Computed values

[transition-state theory on r2SCAN+rVV10] a-SiO2 (4.1 OH/nm²), reaction O-H* + HfCp2Me2 → O-Hf(C5H5)2Me* + CH4 (HfCp2Me2 = bis(cyclopentadienyl)dimethylhafnium) at a full inhibitor layer of bis(dimethylamino)dimethylsilane (bound by SiMe2(NMe2)2 + H* → SiC4H12N* + C2H7N; 2.1 per nm²), less one molecule per cell,, 10 Pa gas pressure, 1.45 nm² cell (remark: not checked against measurements; one patch of a glass that a learned potential made; the reference layer relaxed to a lower form; the slab has a lower form; with estimated vibrations): log10 of the site-normalised net rate (s⁻¹) at 150 °C, parallel reactions not considered = -2.1, log10 of the site-normalised net rate (s⁻¹) at 250 °C, parallel reactions not considered = -2.0, log10 of the site-normalised net rate (s⁻¹) at 350 °C, parallel reactions not considered = -1.9
[transition-state theory on r2SCAN+rVV10] bare Ru(0001), reaction HfCp(NMe2)3 → Hf(C5H5)(NMe2)2* + NMe2* (HfCp(NMe2)3 = (cyclopentadienyl)tris(dimethylamido)hafnium) at a full inhibitor layer of 1-hexyne (bound by BuCCH → C6H9* + ½ H2; 6.3 per nm²), less one molecule per cell,, 1.57 nm² cell, gas at 10 Pa (remark: not checked against measurements; a structure isn't fully relaxed; a surface atom is drawn up, over an unknown barrier; from a constrained structure, not a true saddle; the final products' energy is unknown; with estimated vibrations): log10 of the site-normalised net rate (s⁻¹) at 150 °C, parallel reactions not considered = -81.1, log10 of the site-normalised net rate (s⁻¹) at 250 °C, parallel reactions not considered = -67.0, log10 of the site-normalised net rate (s⁻¹) at 350 °C, parallel reactions not considered = -57.3
[transition-state theory on ωB97M-V//r2SCAN+rVV10] amorphous Al2O3 with 7.2 OH per nm², reaction O-H* + AlMe2(OiPr) → O-AlMe2* + iPrOH (AlMe2(OiPr) = isopropoxodimethylaluminium) at a full inhibitor layer of (dimethylamino)trimethylsilane (bound by SiMe3(NMe2) + H* → SiC3H9* + C2H7N; 2.7 per nm²), 1.11 nm² cell, gas at 10 Pa (remark: not checked against measurements; from a constrained structure, not a true saddle; one patch of a glass that a learned potential made; the slab has a lower form; the top may be a constrained point on the way into the layer; with estimated vibrations): log10 of the site-normalised net rate (s⁻¹) at 150 °C, parallel reactions not considered = -0.7, log10 of the site-normalised net rate (s⁻¹) at 250 °C, parallel reactions not considered = -1.7, log10 of the site-normalised net rate (s⁻¹) at 350 °C, parallel reactions not considered = -2.4
[transition-state theory on optB88-vdW//r2SCAN+rVV10] pristine TiN(100), reaction Mo(NtBu)2(NMe2)2 → Mo(NtBu)2(NMe2)* + NMe2* (Mo(NtBu)2(NMe2)2 = bis(tert-butylimido)bis(dimethylamido)molybdenum) at a full inhibitor layer of butanal (bound by butanal → C4H7O* + ½ H2; 5.6 per nm²), 10 Pa gas pressure, 1.78 nm² cell (remark: not checked against measurements; from a constrained structure, not a true saddle; its electronic state is in doubt; the final products' energy is unknown; the inhibitors move aside, over an unknown barrier; with estimated vibrations): log10 of the site-normalised net rate (s⁻¹) at 150 °C, parallel reactions not considered = -50.7, log10 of the site-normalised net rate (s⁻¹) at 250 °C, parallel reactions not considered = -42.4, log10 of the site-normalised net rate (s⁻¹) at 350 °C, parallel reactions not considered = -36.8